DFT results

When the (010) surface of HfWO4 in Cmmm (7.0 Å film) is calculated with PBE, the WF is 3.52 eV.
When an AuInSn(101̄1) slab in R3̄m (8.0 Å thick film) is calculated with PBE, the WF is 4.04 eV.